Calculated properties

- MgTi5Ni6 [Immm]: BLYP theoretical E_gap 0.00 eV
- trigonal InBi4Se7 [P-3m1], neutral Bi vacancy (site 2 of 2), calculated in a cell of 36 atoms: HSE06+D3(BJ) (remark: doubtful: the average over energy may be far from the value at the Fermi level itself, and can even change the other way) density of states N(E) averaged over approximately EF ± 0.4 eV 0.322 states/eV per atom
- AgZn4 [C2/m]: vdW-DF3-opt2 density of states N(E) averaged over approximately EF ± 0.2 eV 0.272 states/eV per atom
- orthorhombic FeCo3Pd3 [Imm2], (0 1 0) surface, d_slab = 7.1 Å: r2SCAN density of states N(E) averaged over approximately EF ± 0.2 eV 0.751 states/eV per atom, spin polarization around the Fermi energy -65.87 %, maximum local spin moment 3.265 Bohr magnetons